Calculated properties

Calculations on Ti₂FeIr₂PdTl₂ in No. 115 with PET-OMat-S (machine-learned potential) yield a volume of 16.1 Å³ per atom.
With r2SCAN, we obtain for WAs in Pnma a volume of 16.3 Å³ per atom.
With PET-OMat-S (machine-learned potential), we obtain for Ti₃Mo₄ in No. 139 (at a pressure of 2.5 GPa) a volume of 15.9 Å³ per atom.
Calculations on Pd₄In in No. 74 with HSE06 yield a volume of 16.0 Å³ per atom.